{"formula": "Pb6GeSi5", "sg": "P3m1, #156", "xc": "LDA", "DOS near E_F (about ±0.4 eV) [states/eV per atom]": 0.332}